Simulation summary

| Formula | Symmetry | Method | Result | experiment |
|---|---|---|---|---|
| β-InSe | - | HSE06 with spin-orbit coupling where it matters, averaged at 300 K | average hole effective mass (HSE06) 0.32 mₑ | InSe (γ, R3m): hole mass 0.17 m_e (along c, photoluminescence) |
| CsInSb2As2 | C2 | DFT (r2SCAN) | elastic shear modulus 12 GPa; elastic modulus 29 GPa | - |
| VBO4 | I-4 | DFT (r2SCAN) | bulk elastic modulus 20 GPa | - |
| Fe3Co3Al4Si2 | Imm2 | DFT-PBEsol | elastic shear modulus 146 GPa; elastic modulus 358 GPa | - |
| Ba3Ti3O6(BO3)2 | P-62m | G0W0 with spin-orbit coupling | calculated electronic band gap 4.17 eV | - |
| TlS | Fm-3m | DFT (r2SCAN) | net magnetization 0.00 μB/atom | - |
| Be3AlPSe3 | R3m | hybrid DFT (HSE06) | calculated smallest valence-to-conduction band separation at the same k-point 3.81 eV; calculated fundamental gap including spin–orbit effects 2.63 eV; density 3.70 g/cm³; decomposition energy ΔEd (compound minus competing phases) 34 meV per atom | - |
| spinel Cd2SiO4 | - | DFT (r2SCAN) | formation energy from the elements -1.95 eV per atom | - |